HfPdNi2Si4 (space group Pm) by DFT-LDA -> density of states within about 0.2 eV of the Fermi level 0.433 states/eV per atom
Sr8RuIrO12 (space group R-3) by HSE06 hybrid DFT -> net moment 0.14 μB/atom
PbTi3O7 (space group P2_1/m) by GFN1-xTB (tight binding) -> volume 10.7 Å³/atom
CaWMnP2 (space group I-4m2) by PET-OMat-S (machine-learned potential) (remark: doubtful: it relaxed to a cell whose proportions differ from the given one's by over 8%) -> bulk modulus 65 GPa
Nb3VCr2Co2 (space group Cmcm) by r2SCAN+rVV10 -> density of states within about 0.4 eV of the Fermi level 0.873 states/eV per atom, energy relative to the I4mm order -15.69 meV/atom
Mg2TiNbIr2Zn2 (space group P-4m2) by SevenNet-0 (machine-learned potential) -> volume 15.9 Å³/atom
TaNi3 (space group Pm-3m) by WC -> energy of formation -0.22 eV/atom
Nb2TaMoSe8 (space group Pmm2) by r2SCAN+D3(BJ) -> density 6.941 g/cm³, mean distance to the nearest neighbour 2.571 Å, lattice constant a 3.420 Å, lattice constant b 12.90 Å, lattice constant c 5.934 Å, mean distance from the Ta site to its 6 nearest neighbours 2.581 Å
Ni3Sn2Sb (space group Cmcm) by BEEF-vdW -> energy of formation -0.25 eV/atom
Cu3SbSe4 (space group Pc) by HSE06 hybrid DFT (remark: doubtful: it includes the strain energy of another functional's geometry) -> energy relative to the I-42m order 117.1 meV/atom
InGa6As3Sb4 (space group R3m), -1% biaxial strain in the (0001) plane by DFT (PBEsol) -> theoretical band gap 0.00 eV
Mn2W7 (space group P-3m1) by optPBE-vdW -> density of states within about 0.2 eV of the Fermi level 1.004 states/eV per atom, spin polarisation near the Fermi level 53.36 %, largest spin moment on one atom 1.492 μB
CoNiSi4 (space group Pmmn), +1.5% biaxial strain in the (100) plane by DFT (PBEsol) -> volume 12.9 Å³/atom
Nb2Co4Si3 (space group P-3m1) by BEEF-vdW -> theoretical band gap 0.00 eV
CoPt3GeSi3 (space group Pm) by MACE-MPA-0 (machine-learned potential) -> lowest optical phonon at the zone centre (negative if imaginary) 51.53 cm⁻¹
TiZr2Se3Te3 (space group P3m1) by rev-vdW-DF2 -> volume 26.0 Å³/atom
Hg3S2Se (space group P-4m2) by Stillinger-Weber (force field) -> bulk modulus 62 GPa
Cu3TaS3Te (space group R3m) by B3LYP -> theoretical band gap 2.92 eV
Cs3ClBr2 (space group P-3m1) by SOGGA11-X -> theoretical band gap 6.72 eV
Hf5TiC4N2 (space group C2/m) by r2SCAN meta-GGA -> mean distance from the Ti site to its 6 nearest neighbours 2.267 Å
NaLaRuH6 (space group F-43m) by SevenNet-0 (machine-learned potential) -> bulk modulus 46 GPa
In3GaP4 (space group I-42m) by DFT (PBEsol) -> elastic Debye temperature 321.1 K
Ni5Al (space group P4/mmm) by HSE06 hybrid DFT (remark: doubtful: the cell isn't fully relaxed) -> energy of formation -0.22 eV/atom
In5CN4 (space group I4/m), +2.25% biaxial strain in the (110) plane, other dimensions held by r2SCAN meta-GGA -> mean distance to the nearest neighbour 2.341 Å, shortest distance from C to its first shell of neighbours 2.366 Å, longest distance from C to its first shell of neighbours 2.396 Å